Calculated properties

Ir growth on Ir(100) by thermal ALD with sequential exposures to Ir(hexafluoroacetylacetonate)(CO)2 and N2H4, doses: 10 Pa for 2 s then 100 Pa for 10 s, with 5 s purges, hfac: hexafluoroacetylacetonate | a mean-field microkinetic model on optB88-vdW//rev-vdW-DF2 (worse than guessing on published processes) (remark: this model missed its lab check; the model has no sink for the precursor's carbon, so any that stays limits growth; no sign that the precursor is stable) | ALD window upper limit (scan range 50–400 °C) 400 °C